First-principles data

PBE run on NbOsSi in Ima2 finished: net moment = 0.0 μB per atom